{"formula": "Zr2Ni2Au (100) surface", "sg": "P4/mbm, No. 127", "case": "10.4 Å film", "xc": "HSE06", "vacuum work function [eV]": 3.50}
{"formula": "Cu11Ga3", "sg": "Pm", "case": "neutral Cu vacancy (site 3 of 6), 28-atom cell, Ga-rich", "xc": "r2SCAN", "formation energy E_f [eV]": 0.80}